{"formula": "RbH2Cl", "sg": "Pmmn", "xc": "r2SCAN+rVV10", "4p orbital population per Rb atom (occupied states)": 6.0, "occupied Rb 4p band center relative to the valence band maximum [eV]": -8.43, "1s orbital population per H atom (occupied states)": 1.0, "occupied H 1s band center relative to the valence band maximum [eV]": -4.71, "3p orbital population per Cl atom (occupied states)": 5.8, "occupied Cl 3p band center relative to the valence band maximum [eV]": -0.30}
{"formula": "Sr3PoO6", "sg": "P21/c, no. 14", "xc": "r2SCAN shifted to the HSE06 gap", "principal refractive index at 589 nm (axis nearly normal to the ab plane)": 1.94, "refractive index for 589 nm light polarised parallel to the b-axis": 1.96, "n (λ = 589 nm, E at 9° to a)": 1.96}
{"formula": "NbRu2Zn", "sg": "Fm-3m", "xc": "DFT (r2SCAN)", "4d orbital population per Nb atom (occupied states)": 4.1, "niobium 4d band centre (filled states only, Fermi level at zero) [eV]": -2.76, "4d orbital population per Ru atom (occupied states)": 7.5, "ruthenium 4d band centre (filled states only, Fermi level at zero) [eV]": -2.16, "3d orbital population per Zn atom (occupied states)": 9.9, "zinc 3d band centre (filled states only, Fermi level at zero) [eV]": -6.74}
{"formula": "Rb4Mg3SnCl12", "sg": "Im-3m, no. 229", "xc": "hybrid DFT (HSE06)", "calculated band gap E_g [eV]": 4.61}
{"formula": "RuSbO4", "sg": "P21/c", "xc": "DFT (r2SCAN)", "absolute value of the nuclear quadrupole coupling constant of antimony [MHz]": 108, "highest zero-field quadrupole resonance frequency of the Sb nuclei [MHz]": 32.1}
{"formula": "NiZn8", "sg": "I4/mmm, no. 139", "xc": "DFT (r2SCAN)", "Ni 3d contribution to N(E_F) in states per eV per Ni atom": 0.27, "Zn 3d contribution to N(E_F) in states per eV per Zn atom": 0.005}
{"formula": "Ni3Rh3S8", "sg": "R-3m, no. 166", "xc": "DFT (r2SCAN)", "average volume per atom [A^3/atom]": 16.0}
{"formula": "Ra2NpS6", "sg": "P42/nmc, no. 137", "xc": "r2SCAN+rVV10", "μ_0M [T]": 0.14}
{"formula": "SrMg11Rh", "sg": "C2/m, no. 12", "xc": "DFT (r2SCAN)", "electronic DOS at the Fermi energy [per eV per atom]": 0.53}
{"formula": "Li4VBr6F", "sg": "Cm, no. 8", "xc": "r2SCAN+U+rVV10", "mean V spin moment together with the spin it induces in its surroundings [μ_B]": 2}
{"formula": "Au3Bi5Sb", "sg": "P31m, no. 157", "xc": "r2SCAN+rVV10", "elastic tensor component C11 [GPa]": 80.3, "elastic tensor component C12 [GPa]": 40.3, "elastic tensor component C13 [GPa]": 48.4, "elastic tensor component C33 [GPa]": 68.5, "elastic tensor component C44 [GPa]": 19.0, "elastic tensor component C15 [GPa]": -11.5}
{"formula": "Cs2ZrGe3O9", "sg": "P63/m, no. 176", "xc": "DFT (r2SCAN)", "average QTAIM charge of Cs [e]": 0.89, "average QTAIM charge of Zr [e]": 2.78, "average QTAIM charge of Ge [e]": 2.48, "average QTAIM charge of O [e]": -1.33}
{"formula": "Ag3AuF6", "sg": "P21/c", "xc": "DFT (r2SCAN)", "density-of-states mass of conduction electrons [m_e]": 2.4, "effective conduction band density of states (300 K) [cm^-3]": 9.3e+19, "energy of the next conduction band above the lowest one [eV]": 0.10, "effective mass of holes [m_e]": 6.6, "m_dh* [m_e]": 8.5, "effective valence band density of states (300 K) [cm^-3]": 6.3e+20}
{"formula": "Ni3GaB", "sg": "P63/mmc, no. 194", "xc": "DFT (r2SCAN)", "400–700 nm absorption cross section per volume of a sphere in water in the small-particle limit [μm²/μm³]": 20, "700–1350 nm absorption cross section per volume of a sphere in water in the small-particle limit [μm²/μm³]": 6.2}
{"formula": "Mg2Pt", "sg": "Pnma, no. 62", "xc": "DFT (r2SCAN)", "unscreened Drude plasma energy [eV]": 6.19, "minimum Drude plasma frequency over polarization directions [eV]": 5.82, "lowest bulk plasmon energy [eV]": 8.72, "quasi-static Q_LSPR (−ε_1/ε_2) at 633 nm": 1.1, "absorptance averaged over the solar spectrum in the opaque limit [%]": 27, "fraction of daylight transmitted by a 10-nm-thick film [%]": 31}
{"formula": "Ba3Al2Bi4", "sg": "C2/c", "xc": "r2SCAN+rVV10", "average Bader volume of Ba [Å3]": 31.4, "average Bader volume of Al [Å3]": 14.3, "average Bader volume of Bi [Å3]": 54.3}